First-principles data

clean Si(001)-2×1, band of the Si-H stretch of SiH3 bonded to Si (the lower in wavenumber of 2 such; one mode per cell) at the reacting site after the step Si2H6(g) → Si2H5* + H* (at the two atoms of one dimer (bare Si and bare C)), 2.4 nm² cell by PBEsol (remark: the product may have lower forms) → ν̃_harm 1813 cm^-1
reaction Al(CH3)2Br* → Al(CH3)Br* + CH3* on Al-terminated γ-TiAl(110) by harmonic transition-state theory on rev-vdW-DF2 (remark: this method missed its lab check on barriers; the saddle has no imaginary mode on a rigid slab) → lg(k_fwd/s⁻¹) at 200 °C 12.4, lg(k_fwd/s⁻¹) at 300 °C 12.4, lg(k_fwd/s⁻¹) at 400 °C 12.4, log10 of the reverse rate coefficient in s⁻¹ per surface site at 300 °C, for unit coverages of the reacting species 11.2, reactive sticking coefficient at 300 °C (log10) 0.0
amorphous indium gallium oxide (In:Ga = 2:1 in atomic ratio) with interstitial fluorine, fluoride when the charge is -1, F bridging Ga, In and In at 1.98, 2.21 and 2.35 Å respectively, Fermi level at the CB minimum, chemical potential set by ½F2 by DD-PBE0 (remark: a learned potential made the glass; not checked against measurements; one site in one model) → energy of formation for charge state -1 -3.68 eV
Zn2SnO4 [P4_122, No. 91], Hf_Sn center by DD-RSH-CAM (remark: this charge state isn't settled) → nearest-neighbor Hf-O distance (charge state +2) 2.00 Å, off-centre displacement of the Hf atom at charge +2 0.26 Å, nearest-neighbor Hf-O distance (charge state 0) 2.02 Å, off-centre displacement of the Hf atom at charge 0 0.06 Å
Cl_Si at the (111) twin boundary of MnP-type NiSi, on a Si site at a distance of 1.6 Å from the grain boundary plane, 1 solute atom per 1.14 nm² of boundary by r2SCAN (remark: not checked against measurements) → solute segregation energy, referenced to a substitutional site in bulk NiSi (negative values favour segregation) -0.67 eV
wurtzite-type CoO(0001) surface with a bridging OH coverage of 5.7 nm⁻² (model of the native oxide of Co), reaction Ru(tmm)(CO)3 → C7H5O3Ru* + H* (by C-H scission, and then H2O leaves to the gas, taking the surface's OH with it; Ru(tmm)(CO)3 = tricarbonyl(trimethylenemethane)ruthenium), in-plane cell area 1.40 nm² by r2SCAN+rVV10 (remark: not checked against measurements) → energy change from isolated reactants to adsorbed products, surface annealed -0.23 eV, ΔE_rxn (separated reactants → separated products, surface annealed) 1.11 eV, desorption energy of the gaseous by-product 1.34 eV
strontium-doped HfO2 in the polar Pca2_1 phase, Sr on 6.25% of cation sites with compensating V_O on 3.12% of O sites, (111) film, -2% biaxial strain, Hf30Sr2O62 SQS cell, single domain, axis 1 = long axis, axis 3 ∥ P (fluorite reference) by r2SCAN+rVV10 (remark: not checked against measurements) → effective thin-film piezoelectric coefficient d33,f (substrate-clamped, along the surface normal) -6.68 pm/V
reaction Ru(CH2CHCHCH2)(PhEt)* + O* → Ru(cyclo[C(CHCH3)CHCHCHCHCH])(CH2CHCHCH2)* + OH* on Ru(0001), PhEt: ethylbenzene by RPBE//rev-vdW-DF2 (remark: the barrier may be too low, as DFT didn't follow the whole path) → activation barrier with respect to the separately adsorbed reactants 1.41 eV
otherwise H-covered Ge/Si(001)-(2×1) with 1 ML Ge, reaction AsHC(CH3)3* → AsH2* + CH2C(CH3)2(g) (β-hydride elimination; the group's β H atom goes to the As atom that bore the alkyl) at the two atoms of one dimer (Ge-AsHC(CH3)3 and Ge-H), in-plane supercell area 2.36 nm² by ωB97M-V//r2SCAN+rVV10 with a CCSD(T) cluster correction (remark: not checked against measurements) → energy of reaction to the separated products 1.19 eV, ΔEr to the adsorbed product state, prior to desorption 0.96 eV, desorption energy of the gaseous product 0.23 eV
clean cobalt (0001) versus OH-terminated amorphous SiO2 (4.1 OH/nm²), initial uptake of tricarbonyl(trimethylenemethane)ruthenium after the inhibitor acetylacetone (enol) (100 Pa; a layer with a one-molecule gap in each cell wherever it stays), p_precursor = 10 Pa by transition-state theory on rev-vdW-DF2//r2SCAN+rVV10 (no better than guessing on published processes) (remark: this method missed its lab check on sticking probabilities; first steps on ideal surfaces, not a film's selectivity; one patch of a glass that a learned potential made; the limits are for a further step that takes 1 s or no time; the reference surface relaxed to a lower form; the slab has a lower form; this approach missed its lab check on selectivity; uptake on Co(0001) may be too high) → lower bound on log10(r_uptake on Co(0001) / r_uptake on SiO2) at 250 °C 7.9, lower bound on log10(r_uptake on Co(0001) / r_uptake on SiO2) at 350 °C 7.5, upper limit of log10 of the uptake rate on Co(0001) over that on SiO2 at 250 °C 10.3, upper limit of log10 of the uptake rate on Co(0001) over that on SiO2 at 350 °C 11.6
ordered Hf0.5Zr0.5O2 [Pc, No. 7], Ga_Hf center, net magnetization 1 μB (q = -2), 0 μB (q = -3) by HSE06 (remark: one charge is never the lowest (negative U); the same atoms are lower as another defect) → total mass-weighted distortion ΔQ (-2/-3) 2.96 amu^½ Å, maximum atomic displacement between charge states -2 and -3 0.30 Å
Ti self-diffusion in bulk hcp Ti by PBEsol (remark: the same calculation in r2SCAN missed its lab check) → Ti self-interstitial atom formation energy 2.37 eV
wurtzite AlN with 16.7% Lu on the cation sublattice, film orientation (0001), +2% biaxial strain, single quasi-random Al40Lu8N48 supercell, lowest unconstrained path located for switching 48 formula units by r2SCAN+rVV10 → average volume per cation in the transition-state structure 23.12 Å^3, axial ratio c/a of the saddle-point configuration 1.525, calculated band gap Eg (at the transition state) 3.5 eV
freestanding HfO2 membrane with (001) faces and 3 cation layers, derived from the polar oIII polymorph (Pca2_1), spontaneous polarization along c, positive termination takes up 1 OH⁻ and negative termination 1 H⁺, both per 26 Å² by r2SCAN+rVV10 (remark: not checked against measurements; sensitive to the arrangement of H; the k-mesh can miss a band edge) → ionization potential of the positively poled surface 6.15 eV, IP on the negative side of the polarization 6.39 eV, P+ surface electron affinity 2.42 eV, Eea (negatively polarised face) 2.66 eV, calculated band gap Eg (counting any surface states) 3.7 eV
beta-Si3N4, B_N center, threefold-axis N (2c) replaced by B at 1x10^20 cm^-3, charge-neutral, relaxed away from the ideal substitutional position by PBEsol (partly with r2SCAN force constants) + T-matrix and Boltzmann transport (remark: the same calculation in r2SCAN missed its lab check; this method makes the pure crystal's conductivity far too high) → ⟨τph-def⁻¹⟩ at 2 THz (mass difference only) 0.0020 ns⁻¹, ⟨τph-def⁻¹⟩ at 3 THz (mass difference only) 0.012 ns⁻¹, ⟨τph-def⁻¹⟩ at 4 THz (mass difference only) 0.025 ns⁻¹, ⟨τph-def⁻¹⟩ at 6 THz (mass difference only) 0.18 ns⁻¹, ⟨τph-def⁻¹⟩ at 8 THz (mass difference only) 0.94 ns⁻¹, ⟨τph-def⁻¹⟩ at 12 THz (mass difference only) 8.3 ns⁻¹
initially bare AlN(10-10), after replacing 1.1 N per nm² by 3 F each, 0.93 nm² cell by RPBE//r2SCAN+rVV10 → vacuum potential energy step change from the unmodified surface, relative to the deep-slab potential 1.19 eV